Calculated properties

ruarsite (RuAsS) (P2₁/c, no. 14), (001) face by r2SCAN meta-GGA → surface energy γ 1.25 J/m²
Zr4AlGe (I422), (101) surface by r2SCAN meta-GGA → surface energy γ 1.89 J/m²
Ag₂CdSiSe₃S (010) surface (P1, no. 1) by r2SCAN meta-GGA → surface energy γ 0.32 J/m²
Fe₃InSn₂ (0001) surface (P6/mmm, no. 191) by r2SCAN meta-GGA → surface energy γ 1.17 J/m²
CuP₃O₉ (011) surface (P2₁2₁2₁, no. 19) by r²SCAN+U → surface energy γ 0.56 J/m²
defect chalcopyrite ZnGa₂Te₄ (110) surface by r2SCAN meta-GGA (remark: may be polar) → surface energy γ 0.43 J/m²
ordered Mg₀.₅Hg₀.₅Se (102) surface (I4̄2d, no. 122) by r2SCAN meta-GGA → surface energy γ 0.35 J/m²
Cd4TeSe3 (P-43m), (110) surface by r²SCAN+rVV10 → surface energy γ 0.43 J/m²
LiYPdGe₂ (110) surface (I4̄m2, no. 119) by r2SCAN meta-GGA → surface energy γ 1.25 J/m²
RhSb2 (P21/c), (100) surface by r2SCAN meta-GGA → surface energy γ 0.92 J/m²
In₂V₂O₇ (010) surface (C2/m, no. 12) by r2SCAN meta-GGA → surface energy γ 0.80 J/m²
Mn₄Al₁₁ (101) surface (P1̄, no. 2) by r2SCAN meta-GGA → surface energy γ 1.47 J/m²
Mg₃WO₆ (010) surface (P2₁/c, no. 14) by r2SCAN meta-GGA → surface energy γ 1.30 J/m²
Y₅BS₄ (312̄) surface (C2/m, no. 12) by r2SCAN meta-GGA → surface energy γ 0.81 J/m²
Pr₂Rh₂Cu (112) surface (C2/c, no. 15) by r2SCAN meta-GGA → surface energy γ 1.25 J/m²
AgCuHgSiS₄ (010) surface (Pc, no. 7) by r2SCAN meta-GGA → surface energy γ 0.21 J/m²
GdRuGa₃ (110) surface (Pm3̄m, no. 221) by r²SCAN+rVV10 → surface energy γ 1.68 J/m²
Lu₄Hf₃O₁₂ (104̄) surface (P1̄, no. 2) by r2SCAN meta-GGA → surface energy γ 1.12 J/m²
In2GaP3 (I-4m2), (001) surface by r2SCAN meta-GGA → surface energy γ 0.97 J/m²
Mn₅Sn₇ (110) surface (I4mm, no. 107) by r2SCAN meta-GGA → surface energy γ 0.84 J/m²
Ca₃PbSe₄ (010) surface (Pmmm, no. 47) by r²SCAN+rVV10 → surface energy γ 0.50 J/m²
Tl₃BSe₂S (101̄) surface (P2₁/m, no. 11) by r²SCAN+rVV10 → surface energy γ 0.27 J/m²
Rh2ZrSi (Pnma), (110) surface by r2SCAN meta-GGA → surface energy γ 1.97 J/m²
LiMgIn (112̄4) surface (P6₃/mmc, no. 194) by r2SCAN meta-GGA → surface energy γ 0.66 J/m²
zinc-blende CaS (210) surface by r2SCAN meta-GGA → surface energy γ 0.73 J/m²
RbHfF₅ (010) surface (Cmce, no. 64) by r2SCAN meta-GGA → surface energy γ 0.33 J/m²
Hf₈N₅ (201) surface (P4̄m2, no. 115) by r2SCAN meta-GGA → surface energy γ 2.20 J/m²
α-Ga2O3 (R-3c), (01-15) surface by r2SCAN meta-GGA → surface energy γ 1.56 J/m²
Sc₅GaS₄ (001) surface (I4/m, no. 87) by r2SCAN meta-GGA → surface energy γ 0.72 J/m²
face-centered cubic Sm (100) surface by r2SCAN meta-GGA → surface energy γ 0.92 J/m²
Ti₃N₂ (150) surface (Immm, no. 71) by r2SCAN meta-GGA → surface energy γ 2.14 J/m²
CuIn5S8 (P-42m), (001) surface by r2SCAN meta-GGA → surface energy γ 0.23 J/m²